First-principles data

formula	space group	theory	E<sub>form</sub> [eV per atom]
Na<sub>2</sub>CeSn<sub>3</sub>Se<sub>6</sub>	C2/m	r²SCAN+rVV10	-1.04